BeCd3S4 (I-42m) by r2SCAN+SOC => volume 22.0 Å³ per atom
ReAg8 (I4/mmm) by r2SCAN => net moment 0.34 μB per atom
Ga3Al3P4Sb2 (Pmm2) by r2SCAN => calculated band gap 1.06 eV
CdSiN2 (I-42d), biaxially strained by +2.4% in the (001) plane by r2SCAN+D4 => static permittivity 11.9
Ca2Rh3Co2B4 (Fmmm) by r2SCAN => volume 12.6 Å³ per atom
Cs2MoF5 (P4/mmm), biaxially strained by +1.5% in the (001) plane by PBEsol+DMFT (remark: not the ground state) => largest lasting moment of a d shell in the paramagnet 2.853 μB, largest instantaneous moment of a d shell 2.950 μB
MgLa2TiO6 (C2/m), +2.4% uniaxial strain along [001] by PBEsol => static permittivity 39.1 [experiment: unstrained La(Mg0.5Ti0.5)O3 (alloy): static permittivity 27.6 (ceramic, at 7.1 GHz)]
Ti2AuNiAl2 (P-6m2) by OFR2 => density of states within about 0.2 eV of the Fermi level 0.889 states/eV per atom